Co on Ge's site in diamond-cubic Ge in Fd-3m (at the measured lattice, charge -2, spin 3/2, about Td symmetry) was studied in DD-PBE0 on HSE06 geometries, where its integrated spin density summed over all Co sites equals 2.00 electrons and its integrated spin density summed over all Ge sites equals 1.00 electrons.